crystal & symmetry & case & method & remark & result \\
\hline
β-Ga2O3 & C2/m & C on O's site next to a vacancy of O, in its lowest form at each charge & r2SCAN & not checked against measurements & relaxation volume for q = -2, E$_{F}$ at the VBM 8.8 Å³; ΔV$_{rel}$ (q = -2, E$_{F}$ = E$_{C}$) -5.6 Å³; dE_f/dε_∥ ((001) biaxial strain, tension positive, charge state -2, E$_{F}$ = E$_{VBM}$) -112 meV/%; formation energy change per unit tensile strain under [100] uniaxial stress, q = -2, E$_{F}$ at the valence band maximum -106 meV/% \\
CuAu-I ordered GaInAs$_{2}$ & - & Cr interstitial ($\mathrm{Cr_{i}}$), ordered alloy, lowest-energy configuration along the migration path & r2SCAN & a rival form or path lies close; not checked against measurements & relaxation volume for q = +1, E$_{F}$ at the VBM 14.9 Å³; ΔV$_{rel}$ (q = +1, E$_{F}$ = E$_{C}$) 30.2 Å³ \\
nickel monosilicide & Pnma & substitutional Mo impurity at the Ni site ($\mathrm{Mo_{Ni}}$) & r2SCAN & - & defect relaxation volume (192-site supercell) 8.0 Å³; nearest defect atom–Si distance 2.35 Å; off-centre displacement of the Mo defect atom from its site 0.16 Å; Bader charge of the Mo defect atom 0.14 e \\
molybdenum & - & substitutional Al ($\mathrm{Al_{Mo}}$) & RPBE & the same calculation in PBEsol missed its lab check & relaxation volume ΔV$_{rel}$ -1.2 Å³; rate of change of formation energy with (110) in-plane biaxial tensile strain 21 meV/%; dE_f/dε (uniaxial stress ∥ [100], tensile ε > 0) 10 meV/% \\
tantalum & Im-3m & C interstitial migration, highest saddle point along the three-dimensional migration path, C with 4 Ta in its first coordination shell & r2SCAN & rough, from a coarse k-mesh & relaxation volume ΔV$_{rel}$ 9.3 Å³ \\
gallium nitride & - & substitutional B impurity at the Ga site adjacent to a N self-interstitial ($\mathrm{B_{Ga}}$–$\mathrm{N_{i}}$), most stable geometry for each charge state & DD-r²SCAN & not checked against measurements & relaxation volume for q = -1, E$_{F}$ at the VBM -0.9 Å³; ΔV$_{rel}$ (q = -1, E$_{F}$ = E$_{C}$) -6.9 Å³; dE_f/dε_∥ ((001) biaxial strain, tension positive, charge state -1, E$_{F}$ = E$_{VBM}$) -44 meV/%; lowest slope of formation energy vs. tensile strain among defect orientations, uniaxial stress along [100], charge -1, Fermi level at the valence band maximum -76 meV/%; max. dE_f/dε over orientations (uniaxial stress ∥ [100], tensile ε > 0, q = -1, E$_{F}$ = E$_{VBM}$) 108 meV/% \\
hcp titanium & - & substitutional Si ($\mathrm{Si_{Ti}}$) & r2SCAN & the same calculation in PBEsol missed its lab check & relaxation volume ΔV$_{rel}$ -7.2 Å³; rate of change of formation energy with (001) in-plane biaxial tensile strain 65 meV/%; dE_f/dε (uniaxial stress ∥ [100], tensile ε > 0) 20 meV/% \\
silicon & - & single vacancy adjacent to the Cl interstitial ($\mathrm{V_{Si}}$–$\mathrm{Cl_{i}}$), most stable geometry for each charge state & DD-r²SCAN & the spin is unsure & defect relaxation volume for q = 0 12.5 Å³; (dE_f/dε_∥)_min over orientations, (001) biaxial strain, tension positive, q = 0 -98 meV/%; maximum dE_f/dε over defect orientations for biaxial tensile strain in the (001) plane, charge state 0 -96 meV/%; minimum ∂E$_{form}$/∂ε over orientations, uniaxial tension along [110] with lateral relaxation, charge state 0 -64 meV/%; dE_f/dε for uniaxial stress ∥ [110] (ε > 0 in tension, q = 0, max. over orientations) -28 meV/% \\
zinc-blende InP & F-43m & vacancy of P next to interstitial H, in its lowest form at each charge & HSE06 & - & defect relaxation volume for q = 0 -14.5 Å³; (dE_f/dε_∥)_min over orientations, (001) biaxial strain, tension positive, q = 0 -9 meV/%; maximum dE_f/dε over defect orientations for biaxial tensile strain in the (001) plane, charge state 0 193 meV/%; minimum ∂E$_{form}$/∂ε over orientations, uniaxial tension along [110] with lateral relaxation, charge state 0 -5 meV/%; dE_f/dε for uniaxial stress ∥ [110] (ε > 0 in tension, q = 0, max. over orientations) 109 meV/% \\
germanium & - & Zn interstitial ($\mathrm{Zn_{i}}$), lowest-energy state along the hop path & r2SCAN & this method missed its lab check & relaxation volume for q = +2, E$_{F}$ at the VBM 17.4 Å³; ΔV$_{rel}$ (q = +2, E$_{F}$ = E$_{C}$) 32.3 Å³ \\
copper & - & single vacancy ($\mathrm{V_{Cu}}$), lowest-energy state along the hop path & PBEsol & this method missed its lab check & relaxation volume ΔV$_{rel}$ -3.9 Å³ \\
3C-silicon carbide & F-43m & antisite C on the Si sublattice adjacent to a substitutional O impurity at the C site ($\mathrm{C_{Si}}$–$\mathrm{O_{C}}$), most stable geometry for each charge state & HSE06 & not checked against measurements & relaxation volume for q = +2, E$_{F}$ at the VBM -8.8 Å³; ΔV$_{rel}$ (q = +2, E$_{F}$ = E$_{C}$) -9.7 Å³; dE_f/dε_∥ ((001) biaxial strain, tension positive, charge state +2, E$_{F}$ = E$_{VBM}$) 170 meV/%; lowest slope of formation energy vs. tensile strain among defect orientations, uniaxial stress along [110], charge +2, Fermi level at the valence band maximum 9 meV/%; max. dE_f/dε over orientations (uniaxial stress ∥ [110], tensile ε > 0, q = +2, E$_{F}$ = E$_{VBM}$) 170 meV/% \\
C & Fd-3m & Ti on C's site at the intrinsic stacking fault on (111), charge 0 & r²SCAN (VASP) & - & relaxation volume at a bulk-like site far from the fault plane 12.2 Å³ \\
ruthenium & P6$_{3}$/mmc & substitutional Ag ($\mathrm{Ag_{Ru}}$) & r2SCAN & - & defect relaxation volume (216-site supercell) 3.2 Å³; nearest defect atom–Ru distance 2.70 Å; Bader charge of the Ag defect atom -0.12 e \\
wurtzite ZnO & P63mc & interstitial N, in the lowest form on its migration path & r2SCAN & a rival form or path lies close; not checked against measurements & relaxation volume for q = +1, E$_{F}$ at the VBM 14.7 Å³; ΔV$_{rel}$ (q = +1, E$_{F}$ = E$_{C}$) 16.3 Å³ \\
platinum & - & substitutional Pd ($\mathrm{Pd_{Pt}}$) & PBEsol & this method missed its lab check & relaxation volume ΔV$_{rel}$ -0.6 Å³; rate of change of formation energy with (111) in-plane biaxial tensile strain 9 meV/%; dE_f/dε (uniaxial stress ∥ [100], tensile ε > 0) 2 meV/% \\
bcc iron & - & substitutional Ag ($\mathrm{Ag_{Fe}}$) & PBEsol & the same calculation in RPBE missed its lab check & relaxation volume ΔV$_{rel}$ 6.2 Å³; rate of change of formation energy with (110) in-plane biaxial tensile strain -108 meV/%; dE_f/dε (uniaxial stress ∥ [100], tensile ε > 0) -27 meV/% \\
fluorite-type cobalt disilicide & Fm-3m & substitutional Zn impurity at the Co site ($\mathrm{Zn_{Co}}$) & r2SCAN & not checked against measurements & relaxation volume ΔV$_{rel}$ 7.0 Å³; rate of change of formation energy with (001) in-plane biaxial tensile strain -69 meV/%; dE_f/dε (uniaxial stress ∥ [100], tensile ε > 0) -21 meV/% \\
gallium arsenide & - & H interstitial ($\mathrm{H_{i}}$), most stable geometry for each charge state & r2SCAN & - & relaxation volume for q = +1, E$_{F}$ at the VBM 13.1 Å³; ΔV$_{rel}$ (q = +1, E$_{F}$ = E$_{C}$) 30.8 Å³; dE_f/dε_∥ ((001) biaxial strain, tension positive, charge state +1, E$_{F}$ = E$_{VBM}$) -68 meV/%; lowest slope of formation energy vs. tensile strain among defect orientations, uniaxial stress along [110], charge +1, Fermi level at the valence band maximum -46 meV/%; max. dE_f/dε over orientations (uniaxial stress ∥ [110], tensile ε > 0, q = +1, E$_{F}$ = E$_{VBM}$) -20 meV/% \\
IGZO & P2/m & substitutional W impurity at the In site adjacent to the In vacancy ($\mathrm{W_{In}}$–$\mathrm{V_{In}}$), cations ordered, energetically most favourable configuration at each charge & DD-r²SCAN & not checked against measurements & relaxation volume for q = -1, E$_{F}$ at the VBM -2.3 Å³; ΔV$_{rel}$ (q = -1, E$_{F}$ = E$_{C}$) -6.0 Å³ \\
monoclinic zirconium dioxide & - & Zr self-interstitial ($\mathrm{Zr_{i}}$), most stable geometry for each charge state & HSE06 & a doubtful state; not checked against measurements & relaxation volume for q = +4, E$_{F}$ at the VBM 21.7 Å³; ΔV$_{rel}$ (q = +4, E$_{F}$ = E$_{C}$) 19.4 Å³; dE_f/dε_∥ ((001) biaxial strain, tension positive, charge state +4, E$_{F}$ = E$_{VBM}$) -181 meV/%; formation energy change per unit tensile strain under [100] uniaxial stress, q = +4, E$_{F}$ at the valence band maximum -17 meV/% \\
titanium disilicide & Fddd & carbon trapped by the silicon vacancy, C coordinated by 3 Si and 1 Ti & r2SCAN & rough, from a coarse k-mesh & relaxation volume ΔV$_{rel}$ -1.3 Å³ \\
aluminum arsenide & - & Al vacancy ($\mathrm{V_{Al}}$), most stable geometry for each charge state & r2SCAN & the spin is unsure; not checked against measurements & relaxation volume for q = -1, E$_{F}$ at the VBM -7.4 Å³; ΔV$_{rel}$ (q = -1, E$_{F}$ = E$_{C}$) -4.2 Å³; lowest (most negative or least positive) strain derivative of the formation energy among defect orientations, (001) biaxial tension, charge state -1, Fermi level at the valence band maximum 6 meV/%; maximum dE_f/dε over defect orientations for biaxial tensile strain in the (001) plane, q = -1, E$_{F}$ at the VBM 52 meV/%; lowest slope of formation energy vs. tensile strain among defect orientations, uniaxial stress along [110], charge -1, Fermi level at the valence band maximum -24 meV/%; max. dE_f/dε over orientations (uniaxial stress ∥ [110], tensile ε > 0, q = -1, E$_{F}$ = E$_{VBM}$) 29 meV/% \\
aluminum nitride & - & substitutional B impurity at the Al site adjacent to a substitutional B impurity at the Al site ($\mathrm{B_{Al}}$–$\mathrm{B_{Al}}$), most stable geometry for each charge state & DD-r²SCAN & not checked against measurements & relaxation volume for q = +1, E$_{F}$ at the VBM -14.4 Å³; ΔV$_{rel}$ (q = +1, E$_{F}$ = E$_{C}$) -7.3 Å³; dE_f/dε_∥ ((001) biaxial strain, tension positive, charge state +1, E$_{F}$ = E$_{VBM}$) 360 meV/%; lowest slope of formation energy vs. tensile strain among defect orientations, uniaxial stress along [100], charge +1, Fermi level at the valence band maximum 71 meV/%; max. dE_f/dε over orientations (uniaxial stress ∥ [100], tensile ε > 0, q = +1, E$_{F}$ = E$_{VBM}$) 195 meV/% \\